Calculated properties

## HfZr2NiSi4 (space group Pm), -2.25% biaxial strain in the (010) plane, other dimensions held
MACE-MPA-0 (machine-learned potential) results
ΔE vs. the undeformed cell: 17.14 meV/atom
mean in-plane stress σ∥ (positive = tensile): -7.996 GPa

## tetragonal RuRh₈ (space group I4/mmm), (001) biaxial strain, ε = +2%
PET-OMAD-S (machine-learned potential) results
ΔE vs. the undeformed cell: 16.86 meV/atom
mean in-plane stress σ∥ (positive = tensile): 9.828 GPa

## tetragonal Sr₂MgPd₄Sb₃ (space group P4̄m2), (100) biaxial strain, ε = +3.6%
r²SCAN results
remark: doubtful
ΔE vs. the undeformed cell: 25.11 meV/atom

## orthorhombic Ba₃Ti₂O₇ (space group Imm2), -3% equibiaxial strain in (010), other strain components zero
PET-MAD-S 1.6+D3(BJ) (machine-learned potential) results
ΔE vs. the undeformed cell: 23.97 meV/atom
mean in-plane stress σ∥ (positive = tensile): -10.47 GPa

## Cs5AuO2Te (space group P4/mmm), +1.5% uniaxial strain along [001], other dimensions held
SevenNet-l3i5 (machine-learned potential) results
ΔE vs. the undeformed cell: 0.901 meV/atom
σ (uniaxial, tension positive): 0.457 GPa

## monoclinic Sc₈Pt₄Cu₂ZnCd (space group P2/m), (001) biaxial strain, ε = -2.4%
SevenNet-l3i5 (machine-learned potential) results
ΔE vs. the undeformed cell: 10.92 meV/atom
mean in-plane stress σ∥ (positive = tensile): -4.076 GPa

## monoclinic SnGe₅ (space group P2₁/m), (001) biaxial strain, ε = +1.5%
MACE-MPA-0 (machine-learned potential) results
ΔE vs. the undeformed cell: 4.261 meV/atom
mean in-plane stress σ∥ (positive = tensile): 1.755 GPa

## tetragonal Zr₂TaMn₃ (space group P4/mmm), ε_[001] = +0.8%, uniaxial
SevenNet-l3i5 (machine-learned potential) results
ΔE vs. the undeformed cell: 0.319 meV/atom
σ (uniaxial, tension positive): 0.791 GPa

## trigonal Co₆PtGe₄ (space group P3m1), (0001) biaxial strain, ε = -1.5%
r²SCAN results
remark: doubtful
ΔE vs. the undeformed cell: 5.267 meV/atom
mean in-plane stress σ∥ (positive = tensile): -4.355 GPa

## monoclinic C₂N₄O₄Te₃ (space group C2/c), ε_[010] = +1.2%, uniaxial
rVV10 results
remark: doubtful: the cell isn't fully relaxed
ΔE vs. the undeformed cell: 0.504 meV/atom
σ (uniaxial, tension positive): 0.724 GPa

## monoclinic Mg₂ZnHgSe₄ (space group Cm), ε_[100] = +1%, uniaxial
BEEF-vdW results
ΔE vs. the undeformed cell: 0.487 meV/atom
σ (uniaxial, tension positive): 0.580 GPa

## monoclinic Sc₅GaN₆ (space group C2/m), (001) biaxial strain, ε = +3%
PBEsol results
remark: doubtful: two programs disagree under PBEsol
ΔE vs. the undeformed cell: 27.72 meV/atom